First-principles data

Ba2CaO12PbTi4 in I4/mmm
functional: PBEsol
crystal density: 6.168 g/cm3
average nearest-neighbor distance: 2.117 Å
unit-cell parameter a: 5.570 Å
unit cell dimension c: 15.71 Å
average bond length from Ca to its 12 closest atoms: 2.741 Å
average bond length from Pb to its 12 closest atoms: 2.763 Å

BrCl2Na3 in P-6m2
functional: PBEsol+D3
wavenumber of the lowest-lying optical phonon at the Brillouin zone centre (negative if imaginary): 70.61 cm⁻¹

Ag, film with its surfaces parallel to the (111) planes, about 12 Å thick, with copper in place of the outermost silver
functional: PBEsol
remark: doubtful
work function Φ: 4.48 eV

C8HfSi7 in Pm, neutral silicon vacancy (site 2 of 7), relative to the pure elements, supercell of 32 atoms
functional: MACE-MPA-0 (machine-learned potential)
remark: doubtful: the cell, or its vacuum, may be too small for this result
energy of formation: 4.85 eV